Compound, Symmetry, Case, Theory, Remark, Energy of substitution [eV]
LaAuZn2Si, No. 5, "Sb_Si, substitution level 1/5", SevenNet-0 (machine-learned potential), -, 0.00
Cu2HgSiS4, No. 31, "Be_Si, substitution level 1/4", PET-OMat-S (machine-learned potential), -, 0.23
NiAs-type AlP, P63/mmc, "S substituting for P, 1 in 24", r²SCAN+D3(BJ), -, -1.41
dihafnium sulfide, No. 194, "Au_Hf, substitution level 1/16", DFT (LDA), doubtful: it includes the strain energy of another functional's geometry, 1.12
Sr6TiO8, No. 225, "K_Sr, substitution level 1/12", DFT (r2SCAN), -, 4.51
Sr3ScTi2O9, P-3m1, "F substituting for O (next to 2 Ti), 1 in 18", SCAN+rVV10, doubtful: it includes the strain energy of another functional's geometry, -3.26
SrTaNO2, I4cm, "C substituting for N, 1 in 8", DFT-PBEsol, -, 4.33
HfCrCo, No. 38, "Fe_Co (next to 2 Co, 4 Cr and 6 Hf), substitution level 1/12", DFT-PBEsol, -, 0.06
6R-tantalum(IV) selenide, No. 160, "Mn_Ta (site 2 of 2), substitution level 1/8", DFT (LDA), doubtful: it includes the strain energy of another functional's geometry, 1.87
zinc-blende mercury(II) telluride, -, "Si_Te, substitution level 1/27", DFT-PBEsol, -, 1.58
Mo7Ag, No. 12, "Li_Ag, substitution level 1/4", DFT-PBEsol, -, -0.48
Y10Ga3Bi3, No. 189, "Sc_Y (next to 3 Bi, 2 Ga and 10 Y), substitution level 1/20", DFT-PBEsol, -, 0.27